Computed values

Task: estimate the r2SCAN+rVV10 result for Cu₈Cd₄Sn₃RuTe₈Se₈ [Imm2].
Answer: formation energy -0.27 eV per atom